First-principles data

crystal & system & method & remark & core-level Hf 4f7/2 binding energy (from the vacuum level of the adsorbate-free surface, calibrated to one measured line) [eV] \\
\hline
amorphous HfO2 with 6.7 OH per nm² & surface Hf atom (bonded to 6 O, and to F of the adsorbate; 3.3 Å below the adsorbate-free surface's top heavy atom) beside intact adsorbed SiMe3F, coverage 0.84 per nm² & PBEsol ΔSCF on r2SCAN+rVV10 geometries & its lab check passed, but had no case like this; one small patch, and a learned potential made the glass; its calibration, in a metal, may not carry over; less sure for a transition metal in a compound & 20.49 \\